Calculated properties

compound  symmetry  system  functional  remark  result  expt.
CaMg8Al4  C2/m  -  r²SCAN  -  density of states within about 0.4 eV of the Fermi level 0.370 states/eV per atom  -
NiPtSr6  #163  Pt-site Ir (IrPt), site fraction 1/4  BEEF-vdW  -  density of states within about 0.4 eV of the Fermi level 0.669 states/eV per atom  -
Ru5CrSi4  #123  neutral Cr monovacancy (VCr), supercell size: 40 atoms  r²SCAN  not the ground state; doubtful  density of states within about 0.4 eV of the Fermi level 0.339 states/eV per atom  -
rhombohedral graphite (C)  #166  Cl on a lattice site (ClC), x_Cl = 1.56%  r2SCAN+rVV10  -  calculated widest gap near the Fermi level 0.288 eV; calculated gap between filled and empty levels 0.000 eV  undoped C (diamond, Fd-3m): band gap 5.47 eV (300 K)
tetragonal HfSrO3  -  O-site C (CO) (6-fold site), site fraction 1/18  PBEsol  -  substitution energy 9.17 eV  -
MgCu2SiSe4  Pmn21  O substituting for Se (site 3 of 3), 1 in 16  HSEsol  -  calculated widest gap near the Fermi level 1.932 eV; calculated gap between filled and empty levels 1.932 eV  -
ZrCdRbF7  #63  Cd-site Al (AlCd), site fraction 1/4  r²SCAN  -  lattice constant a 6.871 Å; lattice constant b 11.01 Å; lattice constant c 8.442 Å; change in volume per atom -1.007 %  -
AgYSe2(001) surface  #113  t_film = 8.6 Å  r²SCAN  -  ionization energy 5.70 eV  -